DFT results

[DFT (r2SCAN)] YSc3In2N6 in P2/m: directional harmonic mean hole mass ⟨1/m_h*⟩⁻¹ = 0.388 m₀